Computed values

* cubic Ni3In in Pm-3m, uniaxial ε_[110] = +2%, ε⊥ = 0: PBEsol+DMFT maximum PM-phase persistent d-shell moment 0.217 μB, largest equal-time local magnetic moment of any d shell 1.006 μB, quasiparticle mass enhancement 1.949
* ZrNbAs in I4/mmm, -1.6% biaxial strain in the (001) plane: PET-OMAD-S (machine-learned potential) cell volume per atom 17.6 Å^3/atom
* KSnAlF6 in P1: r2SCAN (remark: doubtful) electron effective mass m* 0.74 mₑ
* orthorhombic TaNbCo in Fmmm: r2SCAN cell volume per atom 15.4 Å^3/atom